Computed values

* AgZn3GaS5 (No. 1), In_Zn defect (site 4 of 6), 1 in 12: r2SCAN+D3(BJ) computed largest gap near EF 1.463 eV, computed energy separation between the highest filled and lowest empty states 0.000 eV
* SrSe3 (No. 113): r2SCAN atomic volume 26.3 Å^3/atom
* HPbSeBr (C2/m), neutral Pb vacancy, 24-atom cell: r2SCAN computed largest gap near EF 2.052 eV, computed energy separation between the highest filled and lowest empty states 2.052 eV
* LaAt3 (Cmcm), sheet, 2 layers: rVV10 conduction band minimum below the vacuum level 3.95 eV
* Sc5SiTe5 (No. 12): PBEsol formation energy per atom -1.16 eV/atom
* W2AlInO8 (No. 8): r2SCAN atomic volume 10.9 Å^3/atom
* Mg4PdZn2(0001) surface (No. 166), 21.6 Å film: r2SCAN mean nearest-neighbour distance 2.708 angstrom, z_max − z_min of the slab's atomic positions 19.79 angstrom, smallest interatomic separation 2.665 angstrom
* LaSb5O12 (R-3m), Sc substituting for La, 1 in 4: PBEsol a-axis lattice constant 7.314 angstrom, cell parameter along the c axis 16.34 angstrom, per-atom volume change ΔV/V0 -0.855 %
* SiTe (Cmc21), sheet, 1 layer: LDA ionization energy 4.63 eV
* EuHfS3(001) surface (No. 62), 12.9 Å film: PBEsol magnetic moment per atom 1.39 μ_B/atom
* NaSeAsS (No. 9), neutral V_As defect, 32-atom cell, from the pure elements: PBEsol (remark: doubtful) energy of formation 1.65 eV
* Y6C2NTe3 (No. 12): PBEsol atomic volume 21.1 Å^3/atom
* Pt2S3Se (No. 6), neutral V_Pt defect (next to 5 S and 1 Se), 24-atom cell: rev-vdW-DF2 density of states within about 0.4 eV of the Fermi energy 0.323 states/eV per atom
* Sr3Cu2O7 (No. 139), Ca_Sr defect (9-fold site), 1 in 12: PBEsol density of states within about 0.4 eV of the Fermi energy 0.583 states/eV per atom
* W2Ta5Mo (No. 123): PBEsol power reflection coefficient at 589 nm 48.03 %, optical constant k at λ = 589 nm 2.665, RI at 193 nm 1.097, optical constant k at λ = 193 nm 3.147
* InF3 (No. 167), Pb_In defect, under -1.5% of biaxial strain in the (0001) plane, 1 in 8: PBEsol computed largest gap near EF 2.172 eV, computed energy separation between the highest filled and lowest empty states 0.147 eV; vs experimental value: undoped InF3 (R-3c): band gap 8.2 eV
* Bi5SbSe2Te7 (Cm): HISS computed min. direct gap 0.722 eV, directional harmonic mean hole mass ⟨1/mh*⟩⁻¹ 0.180 m_e
* Mg4HfSnO8 (F-43m), In substituting for Sn, 1 in 4: MS-PBEl net spin magnetization integrated over the cell 0.999 μB, largest atomic spin magnetic moment 0.113 μB
* LaYMg4Cd2 (No. 123): vdW-DF-cx computed VBM–CBM gap 0.00 eV
* AgIn2Sn2 (No. 107): PBEsol density of states within about 0.4 eV of the Fermi energy 0.469 states/eV per atom
* Sb3Te2Se2 (No. 12), S_Te defect, 25% S: optB86b-vdW density of states within about 0.4 eV of the Fermi energy 0.356 states/eV per atom
* Ag5Cu2Al7 (No. 187), Hg_Al defect (site 4 of 4), 14.3% Hg: PBEsol density of states within about 0.4 eV of the Fermi energy 0.247 states/eV per atom
* Zr8Ge2C3N3 (No. 164): r2SCAN density of states within about 0.4 eV of the Fermi energy 0.293 states/eV per atom
* TiPdNi4 (No. 216), Au_Pd defect, 1 in 4: r2SCAN ΔE_sub -0.01 eV
* ScRuPtSn(100) surface (No. 119), 6.4 Å film: optB88-vdW (remark: doubtful: it includes the strain energy of another functional's geometry) specific surface energy 1.59 J m-2
* Hf2ZrNbS8 (No. 6), neutral S_i defect, 24-atom cell: HSE06+D3(BJ) density of states within about 0.4 eV of the Fermi energy 0.043 states/eV per atom
* Al6P2AsSb3 (No. 156), Se_Sb defect (site 1 of 3), 1 in 12: AM05 (remark: doubtful: it includes the strain energy of another functional's geometry) ΔE_sub -0.68 eV
* Ca2Pt3InGa4 (No. 115): r2SCAN density of states within about 0.4 eV of the Fermi energy 0.426 states/eV per atom
* Ta2W2MoSi10 (No. 42): mBEEF density of states within about 0.4 eV of the Fermi energy 0.214 states/eV per atom
* MgRuCoSi (No. 216): PET-OMat-S (machine-learned potential) atomic volume 12.6 Å^3/atom
* Sr2Pb4Te3Se3 (No. 12): mBEEF (remark: doubtful) directional harmonic mean hole mass ⟨1/mh*⟩⁻¹ 0.233 m_e
* Y3ScIr4 (P4/mmm), (110) surface, 9.3 Å film: HSE06 (remark: doubtful: it includes the strain energy of another functional's geometry) specific surface energy 1.71 J m-2